DFT results

r²SCAN gives ZrFe4Ni (F-43m) a shear modulus of 74.7 GPa, a Young's modulus of 194 GPa, a Poisson ratio of 0.30, a density of 7.77 g/cm³, a hydrostatic bulk modulus of 158 GPa and a universal anisotropy index of 0.18. r²SCAN predicts that SnPdGd (No. 62) has a shear modulus of 38.8 GPa, a Young's modulus of 103 GPa, a Poisson ratio of 0.32, a density of 9.42 g/cm³, a hydrostatic bulk modulus of 95.3 GPa and a universal anisotropy index of 0.25. r²SCAN predicts that Co<sub>3</sub>Nb (No. 166) has a shear modulus of 70.5 GPa, a Young's modulus of 192 GPa, a Poisson ratio of 0.37, a density of 9.43 g/cm³, a hydrostatic bulk modulus of 238 GPa and a universal anisotropy index of 3.3. r²SCAN gives AlInHf<sub>4</sub>N<sub>2</sub> (No. 187) a shear modulus of 108 GPa, a Young's modulus of 265 GPa, a Poisson ratio of 0.23, a density of 11.3 g/cm³, a hydrostatic bulk modulus of 161 GPa and a universal anisotropy index of 0.07. r²SCAN gives Pd<sub>3</sub>ScSr<sub>2</sub>As<sub>4</sub> (No. 115) a shear modulus of 28.7 GPa, a Young's modulus of 77.3 GPa, a Poisson ratio of 0.35, a density of 6.67 g/cm³, a hydrostatic bulk modulus of 84.9 GPa and a universal anisotropy index of 0.19. r²SCAN gives YMg3Al8 (P3m1) a shear modulus of 33.6 GPa, a Young's modulus of 87.5 GPa, a Poisson ratio of 0.30, a density of 2.78 g/cm³, a hydrostatic bulk modulus of 73.1 GPa and a universal anisotropy index of 0.07. r²SCAN predicts that RhTbGe<sub>2</sub> (No. 71) has a shear modulus of 55.2 GPa, a Young's modulus of 144 GPa, a Poisson ratio of 0.30, a density of 8.97 g/cm³, a hydrostatic bulk modulus of 123 GPa and a universal anisotropy index of 0.45. r²SCAN gives GaInAg<sub>6</sub> (No. 123) a shear modulus of 21.5 GPa, a Young's modulus of 60.0 GPa, a Poisson ratio of 0.39, a density of 9.78 g/cm³, a hydrostatic bulk modulus of 94.3 GPa and a universal anisotropy index of 4.0.